Simulation summary

Compound	Method	Longest Ti-C bond length in the adsorbate [Å]	max. C-C bond length (adsorbate) [Å]
Ti(C₆H₆)₂ on the N/Ti-terminated (100) surface of TiN	rev-vdW-DF2	2.29	1.45